Q: What does r²SCAN give for the N–Ta complex (N<sub>O</sub>–Ta<sub>Zr</sub>) in monoclinic ZrO<sub>2</sub> (remark: N_O–Ta_Zr(+6) may not be converged)?
A: The metastable (+6/+7) transition level above the valence band is -0.87 eV.

Q: What does HSE give for the Ag–As complex (Ag<sub>Cd</sub>–As<sub>Te</sub>) in zinc-blende CdTe (remark: a lower state of Ag_Cd–As_Te(+1) may be missing)?
A: The metastable (+1/+2) double donor level above the valence band is 0.30 eV and the metastable (+1/+2) double donor level below the conduction band is 1.22 eV.